Calculated properties

quartz-type germanium oxide, pair made of an Y substitutional on Ge and an interstitial H atom (Y_Ge–Hᵢ), charge 0, C1 symmetry, atom: the defect's H, with 1 O as neighbours; r2SCAN; single-atom (Einstein) wavenumber (stiffest axis, with all other atoms held) 3335 cm-1; single-atom (Einstein) wavenumber (middle axis, with all other atoms held) 1097 cm-1; single-atom (Einstein) wavenumber (softest axis, with all other atoms held) 579 cm-1
InP (indium(III) phosphide), pair made of a C substitutional on P and a Si substitutional on In (CP–SiIn), charge 0, C3v symmetry, atom: the defect's C, with 1 Si and 3 In as neighbours; r2SCAN (remark: further local modes may be missing); single-atom (Einstein) wavenumber (stiffest axis, with all other atoms held) 603 cm-1; single-atom (Einstein) wavenumber (middle axis, with all other atoms held) 458 cm-1; single-atom (Einstein) wavenumber (softest axis, with all other atoms held) 457 cm-1
θ-aluminium oxide (C2/m), pair made of a Hf substitutional on Al and a Si substitutional on Al (HfAl–SiAl), charge -2, Cs symmetry, atom: the defect's Si, with 4 O as neighbours; RPBE at r2SCAN's lattice; single-atom (Einstein) wavenumber (stiffest axis, with all other atoms held) 518 cm-1
h-BN (P63/mmc), O on N's site next to a vacancy of B, at the measured lattice, charge -2, C2 symmetry, atom: the defect's O, with 2 B as neighbours; r2SCAN; single-atom (Einstein) wavenumber (stiffest axis, with all other atoms held) 968 cm-1; single-atom (Einstein) wavenumber (middle axis, with all other atoms held) 672 cm-1; single-atom (Einstein) wavenumber (softest axis, with all other atoms held) 296 cm-1
beta-carborundum, pair made of a B substitutional on Si and a B substitutional on Si (BSi–BSi), 3C polytype, charge -1, Cs symmetry, atom: the defect's B with the shorter distance to its nearest C, with 3 C as neighbours; r2SCAN; single-atom (Einstein) wavenumber (stiffest axis, with all other atoms held) 719 cm-1; single-atom (Einstein) wavenumber (middle axis, with all other atoms held) 716 cm-1; single-atom (Einstein) wavenumber (softest axis, with all other atoms held) 496 cm-1
α-quartz silicon dioxide, pair made of an Al substitutional on Si and a Zr substitutional on Si (AlSi–ZrSi), charge 0, C1 symmetry, atom: the defect's Al, with 4 O as neighbours; r2SCAN; single-atom (Einstein) wavenumber (stiffest axis, with all other atoms held) 620 cm-1; single-atom (Einstein) wavenumber (middle axis, with all other atoms held) 539 cm-1; single-atom (Einstein) wavenumber (softest axis, with all other atoms held) 387 cm-1
ferroelectric orthorhombic hafnium dioxide, pair made of a C substitutional on O and a N substitutional on O (CO–NO), charge +1, at a 4-fold site of O, C1 symmetry, atom: the defect's N, with 1 C and 4 Hf as neighbours; r2SCAN; single-atom (Einstein) wavenumber (stiffest axis, with all other atoms held) 944 cm-1; single-atom (Einstein) wavenumber (middle axis, with all other atoms held) 611 cm-1; single-atom (Einstein) wavenumber (softest axis, with all other atoms held) 360 cm-1
wurtzite GaN (P63mc), F on N's site next to Fe on Ga's site, charge +2, Cs symmetry, atom: the defect's F, with 1 Fe and 3 Ga as neighbours; HSE06 at r2SCAN's lattice; single-atom (Einstein) wavenumber (stiffest axis, with all other atoms held, 72-site cell, one k-point) 284 cm-1
monoclinic zirconium oxide, Li substitutional on Zr (LiZr), charge -3, C1 symmetry, atom: the defect's Li, with 4 O as neighbours; RPBE at r2SCAN's lattice; single-atom (Einstein) wavenumber (stiffest axis, with all other atoms held) 367 cm-1
wurtzite AlN (P63mc), interstitial Al, charge -1, C1 symmetry, atom: the defect's Al, with 2 N and 5 Al as neighbours; r2SCAN (remark: the structure may be metastable in r2SCAN; the structure changed as it relaxed); single-atom (Einstein) wavenumber (stiffest axis, with all other atoms held) 588 cm-1; single-atom (Einstein) wavenumber (middle axis, with all other atoms held) 326 cm-1; single-atom (Einstein) wavenumber (softest axis, with all other atoms held) 293 cm-1
HfSiO4 (I41/amd), Al on Si's site next to Si on Hf's site, charge -2, C1 symmetry, atom: the defect's Al, with 4 O as neighbours; r2SCAN; single-atom (Einstein) wavenumber (stiffest axis, with all other atoms held) 668 cm-1; single-atom (Einstein) wavenumber (middle axis, with all other atoms held) 519 cm-1; single-atom (Einstein) wavenumber (softest axis, with all other atoms held) 486 cm-1
zinc-blende ZnSe (F-43m), Cl on Se's site next to interstitial H, charge 0, C2v symmetry, atom: the defect's H, with 2 Zn as neighbours; r2SCAN; single-atom (Einstein) wavenumber (stiffest axis, with all other atoms held) 1617 cm-1; single-atom (Einstein) wavenumber (middle axis, with all other atoms held) 786 cm-1; single-atom (Einstein) wavenumber (softest axis, with all other atoms held) 611 cm-1
zinc-blende GaP (F-43m), interstitial H next to interstitial H, charge 0, D2d symmetry, atom: one of the defect's two H, with 1 H as neighbours; r2SCAN; single-atom (Einstein) wavenumber (stiffest axis, with all other atoms held) 2943 cm-1; single-atom (Einstein) wavenumber (middle axis, with all other atoms held) 733 cm-1; single-atom (Einstein) wavenumber (softest axis, with all other atoms held) 394 cm-1
cuprite dicopper oxide, pair made of the Cu vacancy and an interstitial H atom (V_Cu–Hᵢ), charge 0, C3v symmetry, atom: the defect's H, with 1 O as neighbours; r2SCAN (remark: may depend on the cell's size and k-points); single-atom (Einstein) wavenumber (stiffest axis, with all other atoms held) 2371 cm-1; single-atom (Einstein) wavenumber (middle axis, with all other atoms held) 1133 cm-1; single-atom (Einstein) wavenumber (softest axis, with all other atoms held) 1132 cm-1
bixbyite In2O3 (Ia-3), Ga on In's site next to N on O's site, charge +2, C1 symmetry, atom: the defect's N, with 1 O, 1 Ga and 1 In as neighbours; r2SCAN; single-atom (Einstein) wavenumber (stiffest axis, with all other atoms held) 783 cm-1; single-atom (Einstein) wavenumber (middle axis, with all other atoms held) 571 cm-1; single-atom (Einstein) wavenumber (softest axis, with all other atoms held) 275 cm-1
zinc-blende GaAs (F-43m), Mg on Ga's site next to interstitial H, charge 0, Cs symmetry, atom: the defect's Mg, with 1 H and 3 As as neighbours; r2SCAN (remark: the cell may be too small); single-atom (Einstein) wavenumber (stiffest axis, with all other atoms held) 343 cm-1; single-atom (Einstein) wavenumber (middle axis, with all other atoms held) 327 cm-1; single-atom (Einstein) wavenumber (softest axis, with all other atoms held) 193 cm-1
MgO (Fm-3m), N on O's site next to Ti on Mg's site, charge 0, C4v symmetry, atom: the defect's N, with 1 Ti and 5 Mg as neighbours; r2SCAN; single-atom (Einstein) wavenumber (stiffest axis, with all other atoms held) 706 cm-1; single-atom (Einstein) wavenumber (middle axis, with all other atoms held) 551 cm-1; single-atom (Einstein) wavenumber (softest axis, with all other atoms held) 551 cm-1
monoclinic gallia, P substitutional on O (PO), charge +1, at a 3-fold site of O, Cs symmetry, atom: the defect's P, with 1 O and 3 Ga as neighbours; PBEsol at r2SCAN's lattice; single-atom (Einstein) wavenumber (stiffest axis, with all other atoms held) 470 cm-1
cubic yttrium(III) oxide, pair made of a Ca substitutional on Y and a Si substitutional on Y (CaY–SiY), charge 0, C1 symmetry, atom: the defect's Si, with 4 O as neighbours; r2SCAN; single-atom (Einstein) wavenumber (stiffest axis, with all other atoms held) 612 cm-1; single-atom (Einstein) wavenumber (middle axis, with all other atoms held) 570 cm-1; single-atom (Einstein) wavenumber (softest axis, with all other atoms held) 555 cm-1
C (carbon) (Fd3̄m), pair made of a B substitutional and a N substitutional (BC–NC), charge -1, Cs symmetry, atom: the defect's B, with 1 N and 3 C as neighbours; PBEsol at r2SCAN's lattice; single-atom (Einstein) wavenumber (stiffest axis, with all other atoms held) 1011 cm-1
zinc-blende SiGe, S substitutional on Si (SSi), an ordered alloy, charge 0, Td symmetry, atom: the defect's S, with 4 Ge as neighbours; RPBE at r2SCAN's lattice (remark: the cell may be too small; may depend on the cell's size and k-points); single-atom (Einstein) wavenumber (stiffest axis, with all other atoms held) 190 cm-1
ZrSiO4 (I41/amd), interstitial H, charge -1, C2h symmetry, atom: the defect's H, with 2 Si as neighbours; r2SCAN; single-atom (Einstein) wavenumber (stiffest axis, with all other atoms held) 2120 cm-1; single-atom (Einstein) wavenumber (middle axis, with all other atoms held) 1408 cm-1; single-atom (Einstein) wavenumber (softest axis, with all other atoms held) 962 cm-1
Ge (germanium), pair made of a C substitutional and an interstitial H atom (C_Ge–Hᵢ), at the measured lattice, charge 0, C3v symmetry, atom: the defect's H, with 1 C as neighbours; r2SCAN; single-atom (Einstein) wavenumber (stiffest axis, with all other atoms held) 2583 cm-1; single-atom (Einstein) wavenumber (middle axis, with all other atoms held) 913 cm-1; single-atom (Einstein) wavenumber (softest axis, with all other atoms held) 913 cm-1
Si (elemental silicon), pair made of an Al substitutional and an interstitial Cr atom (Al_Si–Crᵢ), charge 0, C3v symmetry, atom: the defect's Al, with 4 Si and 1 Cr as neighbours; HSE06 at r2SCAN's lattice; single-atom (Einstein) wavenumber (stiffest axis, with all other atoms held, 64-site cell, one k-point) 444 cm-1